With LDA, we obtain for ZnNi$_2$Mo (110) [No. 123] (9.3 Å thick film) an E$_{vac}$ − E$_F$ of 4.81 eV.
With HSEsol, we obtain for the (001) surface of ZrInSn [Cmcm] (10.4 Å film) an E$_{vac}$ − E$_F$ of 4.16 eV.